First-principles data

* LiBSiS$_{4}$ [I$\bar{4}$]: DFT (PBEsol) bulk elastic modulus 48 GPa
* La$_{2}$CNIBr, two-dimensional (2D) nanosheet: DFT (PBEsol) (remark: doubtful) WF 4.7 eV